{"compound": "amorphous InGaZnO4 of low density (5.53 g/cm³)", "system": "O atom (bonded to 2 In and 1 Zn; 2.71 Å from the defect) at an O vacancy holding one H (charge -1; as H on metal; the missing O was bonded to 1 In and 2 Ga; nearest metals Ga at 1.6 Å, In at 2.1 Å, Ga at 2.5 Å, Zn at 3.4 Å and In at 3.5 Å)", "method": "r²SCAN", "remark": "such values missed their lab check; a learned potential made the glass; metals trap two of the electrons, and in HSE06 such forms are almost never as stable as charge +1; includes a lasting rearrangement of the glass", "C_Q(¹⁷O) [MHz]": -3.80, "quadrupolar asymmetry parameter η_Q": 0.67}
{"compound": "an adlayer of atomic O on Rh(111)", "system": "1.01 nm² cell", "method": "RPBE//rev-vdW-DF2", "average formation energy per adsorbate at a coverage of 1.0 nm⁻², relative to gas-phase O2 [eV]": -1.75, "average formation energy per adsorbate at a coverage of 4.0 nm⁻², relative to gas-phase O2 [eV]": -1.68, "average formation energy per adsorbate at a coverage of 6.0 nm⁻², relative to gas-phase O2 [eV]": -1.56, "average formation energy per adsorbate at a coverage of 7.9 nm⁻², relative to gas-phase O2 [eV]": -1.47, "average formation energy per adsorbate at a coverage of 9.9 nm⁻², relative to gas-phase O2 [eV]": -1.30, "average formation energy per adsorbate at a coverage of 11.9 nm⁻², relative to gas-phase O2 [eV]": -1.12}
{"compound": "surface-bound SiH3N(C(CH3)(NCH(CH3)2))(CH(CH3)2) on the Si-terminated (111) facet of CoSi2", "method": "detailed balance with unit sticking on optB88-vdW//rev-vdW-DF2", "remark": "the same calculation in rev-vdW-DF2 missed its lab check on binding energies", "log10(k_des/s⁻¹) at 200 °C": 8.2, "log10(k_des/s⁻¹) at 300 °C": 10.1, "log10(k_des/s⁻¹) at 400 °C": 11.3}
{"compound": "gaseous MnO2⁺", "system": "triplet, cation of: manganese dioxide", "method": "ωB97X-D3(BJ)", "remark": "a ground state's spin is unsure", "stockholder (Hirshfeld) charge on Mn [e]": 1.14, "net charge on each O atom from Hirshfeld population analysis [e]": -0.07, "Hirshfeld atomic spin population of manganese": 2.00, "Hirshfeld spin density on each oxygen atom": 0.00}
{"compound": "MoF6* + B* -> MoF5* + BF* on Mo (111)", "method": "harmonic transition-state theory on rev-vdW-DF2", "remark": "this method missed its lab check on barriers; the path may rise further; only an estimate, as no saddle converged", "base-10 logarithm of the per-site forward rate constant in s⁻¹ at 200 °C and unit coverages": 6.6, "base-10 logarithm of the per-site forward rate constant in s⁻¹ at 300 °C and unit coverages": 7.4, "base-10 logarithm of the per-site forward rate constant in s⁻¹ at 400 °C and unit coverages": 7.9, "log10 k_b (s⁻¹ per site, unit coverages) at 300 °C": -10.0}
{"compound": "MoO(H2O)N* on the Mo/N-terminated β-Mo2N(001) surface", "method": "RPBE//rev-vdW-DF2", "remark": "the same calculation in rev-vdW-DF2 missed its lab check", "reaction energy to form it from solid molybdenum and gaseous NH3, H2O and H2 [eV]": -0.19}
{"compound": "H interstitial at the (111) twin boundary of MnP-type NiSi", "system": "solute concentration per unit boundary area: 0.88 nm⁻²", "method": "PBEsol + Landauer transport", "remark": "the same calculation in r2SCAN missed its lab check on pure metals' clean boundaries; may not be converged", "solute contribution to the specific grain boundary resistance [fΩ m²]": 0.030, "RA product [fΩ m²]": 1.50, "mean probability of electron backscattering at the interface [%]": 48.3, "area-normalised Landauer conductance, G/A [×10¹⁵ S/m²]": 0.3213}
{"compound": "SiH2OC(CH3)(CHC(CH3)(O)) adsorbed at the Co/Si-terminated (100) face of CoSi", "method": "rev-vdW-DF2", "net adsorbate charge (Bader partitioning of the electron density) [e]": -1.24, "adsorption-induced work function shift Δφ for a surface area of 1.17 nm² per adsorbate [eV]": -0.08, "highest harmonic vibrational frequency of the adsorbate [cm^-1]": 3057}
{"compound": "amorphous InGaZnO_x (In/Ga/Zn molar ratio 10/1/1)", "system": "O atom (bonded to 3 In and 1 Ga at 2.05 to 2.19 Å), quenched structure 3, no defects", "method": "HSE06 on r2SCAN geometries", "remark": "such values missed their lab check; a learned potential made the glass", "C_Q(¹⁷O) [MHz]": -1.20}
{"compound": "amorphous InGaZnO_x (In/Ga/Zn molar ratio 4/2/3)", "system": "Zn atom (bonded to 4 O; 3.55 Å from the defect) at interstitial H (charge -1; as H on metal; nearest metals In at 1.9 Å, Ga at 2.0 Å, Ga at 2.1 Å, Ga at 2.8 Å and Zn at 3.4 Å)", "method": "r²SCAN", "remark": "such values missed their lab check; a learned potential made the glass; usually not the lowest form at this charge", "electric quadrupole interaction constant C_Q(⁶⁷Zn) [MHz]": -25.1, "quadrupolar asymmetry parameter η_Q": 0.86}
{"compound": "oxygen–iodine neutral-atom pair in isolation", "system": "lowest-lying state found, classical elastic scattering, repulsive part of the interaction, vs. relative kinetic energy", "method": "scalar-relativistic PBE0", "remark": "not checked against measurements", "momentum-transfer cross section at 100 eV [Å²]": 3.17, "momentum-transfer cross section at 300 eV [Å²]": 1.90, "momentum-transfer cross section at 1000 eV [Å²]": 0.920, "momentum-transfer cross section at 3000 eV [Å²]": 0.420}
{"compound": "gas-phase dissociative ionization e⁻ + Sn(allyl)Cl3 → SnCl3 + allyl⁺ + 2 e⁻", "method": "ωB97M-V//ωB97X-D3(BJ)", "remark": "not checked against measurements", "thermodynamic threshold (T = 0 K) [eV]": 10.24}
{"compound": "Mo on Ta's site in amorphous Ta2N", "system": "mean over sites", "method": "r²SCAN", "remark": "a learned potential made the glass", "net Bader charge of Mo [e]": 0.57, "volume enclosed by the zero-flux surfaces around Mo [Å^3]": 15.4, "magnetic moment of Mo [μ_B]": 0.0, "nearest-neighbor distance of Mo [angstrom]": 2.08}
{"compound": "bixbyite diindium trioxide", "space_group": "No. 206", "system": "vacancy–Mg complex (V_In–Mg_In), lowest-energy structure on the migration pathway", "method": "r²SCAN", "remark": "the pair may not be bound; a rival form or path lies close; not checked against measurements", "algebraically smallest eigenvalue of P_ij, the elastic dipole tensor, in the -4 charge state with E_F at the valence-band edge (positive if the crystal expands) [eV]": 4.6, "second-largest principal value of the elastic dipole tensor P_ij at q = -4 with the Fermi level at the valence band edge (positive sign for expansion) [eV]": 5.6, "most positive principal value of the elastic dipole tensor for charge state -4, Fermi level pinned at the VBM (positive for an expansive defect) [eV]": 11.8}
{"compound": "(100) surface of HfF4", "system": "ligand transfer F* + BCl3 → Cl* + BFCl2, which hands Cl to a top Hf atom (originally bonded to 6 F), cell area 1.52 nm²", "method": "HSE06-D3(BJ)//r2SCAN+rVV10", "remark": "r2SCAN+rVV10 missed its lab check on barriers", "reaction barrier with respect to the adsorbed reactant [eV]": 0.27, "transition state energy with respect to the separated reactants [eV]": -0.24, "E_a,rev (from the adsorbed products) [eV]": 0.32, "overall barrier including desorption (largest rise from any state to a later one) [eV]": 0.27}
{"compound": "diamond cubic elemental silicon", "space_group": "No. 227", "system": "Co interstitial (Co_i), ground-state structure at each charge state q", "method": "DD-r2SCAN", "remark": "the spin is unsure", "donor level (+1/0) above E_v [eV]": 0.95, "shift per unit pressure of the (+1/0) defect level measured from the valence band edge, E_T − E_V [meV/GPa]": 13, "∂(E_CBM − ε(+1/0))/∂P [meV/GPa]": -30, "experimental value": "Si (Fd-3m): defect level above the valence band 0.31 eV (for Co, donor, assigned to interstitial Co, site assignment unconfirmed)"}
{"compound": "aqueous cleavage of the Si-N bond of Si(OH)3-N(SiH3)2 (a cluster model of silicon nitride) by NH2OH (by its O)", "system": "1 M etchant, 3 more waters treated explicitly, associative channel", "method": "B3LYP-D4/C-PCM", "remark": "this method missed its lab check; ωB97M-V's Si-N barriers are far below those from measured etch rates", "G(top) − G(bottom) at 25 °C for the two points that set the ωB97M-V barrier [kJ mol⁻¹]": 92.0}
{"compound": "non-crystalline AlOF", "system": "reaction Al* + F* + HI(g) → AlI* + HF(g) at a top Al atom (originally bonded to 4 F and 2 O), 1.39 nm² supercell with the surface rebuilt", "method": "RPBE//r2SCAN+rVV10", "remark": "not checked against measurements; one site of one small amorphous model", "reaction energy of the ligand's uptake [eV]": 0.65}
{"compound": "aqueous-phase oxidation of GeHF2-SiH3 (a model cluster for SiGe) with H2O2 at the Ge-Si bond", "system": "microsolvated by 3 additional H2O, etchant at 1 M, multistep oxidative route, not the lowest identified", "method": "ωB97M-V/SMD//B3LYP-D4", "remark": "this method missed its lab check; rough, as a constrained structure stands in for a saddle; ωB97M-V's barriers for Ge and SiGe are far above those from measured etch rates", "Gibbs free energy of activation ΔG‡ at 25 °C for the greatest climb from the reactants or any previously reached minimum [kJ mol⁻¹]": 91.6}
{"compound": "gas-phase dissociative electron attachment e⁻ + WCp(NO) → WCp + NO⁻", "method": "r2SCAN-D4//ωB97X-D3(BJ)", "remark": "not checked against measurements; a ground state's spin is unsure; a structure keeps a stray imaginary mode", "thermodynamic threshold (T = 0 K) [eV]": 3.99}
{"compound": "amorphous In-Zn-O with In:Zn = 1:3", "system": "O atom (bonded to 1 In and 3 Zn; 2.92 Å from the defect) at an O vacancy holding one H (charge +1; as H on metal; the missing O was bonded to 3 In and 1 Zn; nearest metals Zn at 2.0 Å, In at 2.1 Å, In at 2.2 Å, In at 2.7 Å and Zn at 2.8 Å)", "method": "HSE06 on r2SCAN geometries", "remark": "such values missed their lab check; a learned potential made the glass", "C_Q(¹⁷O) [MHz]": 3.36}
{"compound": "clean RuAl(110) surface", "system": "C atom (bonded to 2 H and 2 C; one of 2 alike) of intact adsorbed (benzene)(1,3-cyclohexadiene)ruthenium, adsorbate coverage of 1.00 per nm²", "method": "RPBE ΔSCF on r2SCAN+rVV10 geometries", "remark": "its lab check passed, but had no case like this; partly dissociated, with a bond stretched by over 18%; at best metastable, as a reacted form is lower; the hole is probably overscreened in this small cell; a charge-transfer final state, so the main line may lie higher", "carbon 1s electron binding energy below the Fermi level after calibration against a single experimental peak [eV]": 285.50}
{"compound": "aqueous oxidation of the Si-B bond of SiH2(OH)-BH3⁻ (a cluster model of boron-doped silicon) by peracetic acid", "system": "3 extra explicit waters, c(etchant) = 1 mol/L, oxidation in one step", "method": "LC-ωPBE-D3(BJ)/SMD//B3LYP-D4", "remark": "this method missed its lab check", "Gibbs free energy of the reactant complex relative to the separated reactants at 25 °C [kJ mol⁻¹]": 20.2, "ΔG_TS vs. isolated reactants (Si–O + B–O formation, Si–B + O–O scission, T = 25 °C) [kJ mol⁻¹]": 130.2, "Gibbs free energy change from the separated reactants to the product complex at 25 °C [kJ mol⁻¹]": -473.2}
{"compound": "a-Al2O3 slab with 7.2 surface OH per nm²", "system": "reaction [C11H19O2]* + Mo(CO)6 → [C11H19O2]Mo(CO)5* + CO at a full inhibitor layer of 2,2,6,6-tetramethyl-3,5-heptanedione (enol) (bound by Hthd + OH* → C11H19O2* + H2O; 1.8 per nm²), less one molecule per cell,, supercell area of 1.11 nm²", "method": "r2SCAN+rVV10", "remark": "one patch of a glass that a learned potential made; the slab has a lower form", "r‡(Mo–O) for the reacting atoms [angstrom]": 2.97, "r‡(Mo–C) for the reacting atoms [angstrom]": 3.13}